PBE0-D3(BJ) on r2SCAN+rVV10 geometries run on Zr2Al2O7 glass, reaction Al-O + H2O → Al-OH + H-O of one molecule with one Al-O bond, single typical site, bond length 1.82 Å, target Al coordination: 5 O, leaving O coordination: 1 Al and 2 Zr, angles to the bond at O: 108°, 136° (remark: barely checked against measurements; a learned potential made the glass; other bonds change too; probably about 0.2 eV too low, to judge by coupled cluster on molecules; the search is unsure in glasses with a metal; includes the molecule's move from another atom, where it may react more easily; next to no barrier is left with zero-point energy; the attacked bond doesn't fully break; a higher saddle may lie on the way) finished: activation barrier ΔE‡ referenced to the molecule's most stable precursor state at the bond = 0.12 eV
DFT (LDA) run on polar orthorhombic (Pca21) ZrO2, (101) film, biaxial in-plane strain of 0% (remark: not checked against measurements) finished: lattice constant a = 5.213 Å, lattice constant b = 5.016 Å, unit-cell edge c = 5.031 Å
RPBE//rev-vdW-DF2 run on decomposition SiCl2F* → SiClF* + Cl* over Si-terminated IrSi(011), indexed with b < a < c (remark: not checked against measurements) finished: ΔE_rxn (species adsorbed separately) = -0.68 eV
HISS run on O interstitial defect in a low-density amorphous InGaZnO4 network (4.75 g cm⁻³), local structure when q = 0: peroxide unit, one O bound to Ga/In at 1.91/2.21 Å, the other to Zn/In at 2.06/2.22 Å (remark: a learned potential made the glass; not checked against measurements, and a related check on crystals missed; a single hole may be bound too weakly; one site in one model; a lower form of another sort isn't counted) finished: effective correlation energy U = -0.63 eV
r2SCAN+rVV10//PBE0-D3(BJ) run on gas-phase reaction Al(CH3CH(CH2)CH3)2(MeCp) → Al(CH3CH(CH2)CH3)(MeCp)(CH3) + CH3CHCH2 (remark: the same calculation in ωB97M-V missed its lab check on main-group barriers; a bond opens before this saddle, over an unknown barrier) finished: ΔH‡_298 (single step) = 152.8 kJ mol⁻¹
DD-PBE0 on HSE06 geometries run on wurtzite AlN (P6_3mc), Ge_N defect, charge 0, spin 1/2, about C1 symmetry, nucleus: Al with 4 N at 1.87 to 1.90 Å, 4.83 Å from the atom with the most spin (remark: the sign means little, as η is near 1) finished: ²⁷Al nuclear quadrupole coupling constant (NQCC) = 2.22 MHz
one-shot HSE06 on r2SCAN+rVV10 orbitals and geometries run on freestanding polar orthorhombic (Pmn2_1) HfO2 (010) slab with 2 cation layers, pristine surface, indexed using lattice parameters 3.4, 5.1 and 3.8 Å (remark: this method missed its lab check; the k-mesh can miss a band edge) finished: ionisation potential from the bulk valence band maximum averaged over the two faces = 8.57 eV
r2SCAN+rVV10 run on clean (0001) surface of ruthenium, MoO2Cl2 adsorbed on a full inhibitor layer of pyridine (bound by pyridine → pyridine*; 2.5 per nm²), in-plane cell area 1.57 nm² (remark: the inhibitors move aside, over an unknown barrier) finished: shortest molybdenum–nitrogen distance, from the molecule to an inhibitor = 2.31 Å, shortest distance from the molecule's O to the surface's Ru = 1.94 Å, Mo height of the precursor above the pristine layer's top heavy atom = 1.1 Å, total Bader charge of the adsorbed molecule = -0.76 e
r2SCAN+rVV10 run on polar orthorhombic ZrO2(001) thin film (space group Pca2_1) with silicon-terminated NiSi2(001) top and bottom electrodes shorted together, 8 cation layers thick, fluorite-type NiSi2 strained to match the film, abrupt interfaces, single domain, polarization relative to cubic fluorite (remark: not checked against measurements; the electrode is strained by up to 5.8%; an electrode reconstructed) finished: electric field across the film thickness (negative when opposing the polarisation) = -1.0 MV/cm
DFT-r2SCAN run on Cu (Fm-3m), interstitial-interstitial H–O complex, 108-site cell, d(H–O) = 3.60 Å, 1 host neighbor in common, CN(H–Cu) = 6, CN(O–Cu) = 6 (remark: not checked against measurements) finished: binding energy (positive for attraction) = -0.066 eV
r2SCAN+rVV10//rev-vdW-DF2 run on the reaction TiCl4* → TiCl3* + Cl* on Al-terminated Al3Ti(110) (remark: the same calculation in rev-vdW-DF2 missed its lab check; may include the slab's own magnetism) finished: activation barrier relative to the adsorbed reactant = 0.51 eV, transition-state energy referenced to the vapor-phase reactant = -1.96 eV
rev-vdW-DF2 run on adlayer of acac on Rh(211), 1.78 nm² cell, acac: acetylacetonate finished: electron work function at a surface coverage of 0.6 nm⁻² = 4.88 eV, average Bader charge per adsorbate at a coverage of 0.6 nm⁻² = -0.55 e, electron work function at a surface coverage of 1.1 nm⁻² = 4.69 eV, average Bader charge per adsorbate at a coverage of 1.1 nm⁻² = -0.57 e, electron work function at a surface coverage of 1.7 nm⁻² = 4.52 eV, average Bader charge per adsorbate at a coverage of 1.7 nm⁻² = -0.56 e